Simulation summary

formula; space group; system; functional; remark; result
LuAgPb; P63mc; -; r²SCAN; -; density of states within about 0.2 eV of the Fermi level 0.141 states/eV per atom
hexagonal sodium silver gold telluride (Na₂AgAuTe₂); P6̄m2, hexagonal; -; MS0; -; density of states within about 0.2 eV of the Fermi level 0.027 states/eV per atom
monoclinic AgOF; C2/m, monoclinic; -; PBEsol+SOC; -; density of states within about 0.2 eV of the Fermi level 0.747 states/eV per atom
cubic tantalum; Fm3̄m, cubic; -; optB88-vdW; -; "density of states within about 0.2 eV of the Fermi level 1.225 states/eV per atom; mean Fermi velocity 5.631 10⁵ m/s"
orthorhombic strontium manganese tin silicide (Sr₂Mn₄SnSi₃); Amm2, orthorhombic; -; HSEsol; -; "density of states within about 0.2 eV of the Fermi level 0.317 states/eV per atom; spin polarisation near the Fermi level 15.51 %; largest spin moment on one atom 3.776 μB"
tetragonal intermetallic Nb₅Mo₄Co; P4/mmm, tetragonal; -; r²SCAN; -; density of states within about 0.2 eV of the Fermi level 0.703 states/eV per atom
monoclinic intermetallic TiZn₂Al₅; C2/m, monoclinic; -2% (010) biaxial strain; GGA-PBEsol; -; "density of states within about 0.2 eV of the Fermi level 0.354 states/eV per atom; energy relative to the unstrained cell 7.839 meV/atom; mean in-plane stress, positive in tension -4.066 GPa"
orthorhombic Hf₅C₄P; Immm, orthorhombic; -; GAM; -; density of states within about 0.2 eV of the Fermi level 0.164 states/eV per atom
monoclinic In₃AsSb₂; Cm, monoclinic; +1.6% strain along [010], no Poisson relaxation; r²SCAN; -; density of states within about 0.2 eV of the Fermi level 0.375 states/eV per atom
tetragonal intermetallic Ta₃Ag₂; I4/mmm, tetragonal; -; SCAN; -; density of states within about 0.2 eV of the Fermi level 0.585 states/eV per atom
orthorhombic intermetallic CaIrPb₂; Cmcm, orthorhombic; +2% (001) biaxial strain, out-of-plane dimension fixed; r²SCAN; -; "density of states within about 0.2 eV of the Fermi level 0.498 states/eV per atom; energy relative to the unstrained cell 8.802 meV/atom; mean in-plane stress, positive in tension 2.755 GPa"
Br; I4/mmm; -; r²SCAN; -; "density of states within about 0.2 eV of the Fermi level 0.409 states/eV per atom; mean Fermi velocity 13.32 10⁵ m/s"
tetragonal intermetallic LuHgSn₂; P4/nmm, tetragonal; -; r²SCAN; -; density of states within about 0.2 eV of the Fermi level 0.430 states/eV per atom
CoIr2Si4; C2/m; -; optPBE-vdW; -; "density of states within about 0.2 eV of the Fermi level 0.330 states/eV per atom; spin polarisation near the Fermi level 4.79 %; largest spin moment on one atom 0.360 μB"
L11 PtCu; R3̄m, rhombohedral; -1.5% strain along [112̄0], no Poisson relaxation; rMGGAC; doubtful: the run may have ended in a false, metastable or unconverged electronic or spin state; "density of states within about 0.2 eV of the Fermi level 0.488 states/eV per atom; mean Fermi velocity 6.858 10⁵ m/s"
cubic titanium germanide (TiGe); P2₁3, cubic; -; rMS-RPBEl; -; density of states within about 0.2 eV of the Fermi level 0.901 states/eV per atom